formula; symmetry; method; result
monoclinic Sr3NiAg; C2/m, monoclinic; r2SCAN; "d_NN(Ni–Ni) 2.26 Å; nearest-neighbour Sr–Ni distance 2.88 Å; d_NN(Ag–Ag) 2.92 Å; nearest-neighbour Sr–Ag distance 3.26 Å"
orthorhombic Y3Al3Si2; Cmcm, orthorhombic; r2SCAN; "elastic stiffness constant C11 149 GPa; elastic stiffness constant C12 63.1 GPa; elastic stiffness constant C13 64.1 GPa; elastic stiffness constant C22 145 GPa; elastic stiffness constant C23 16.1 GPa; elastic stiffness constant C33 145 GPa"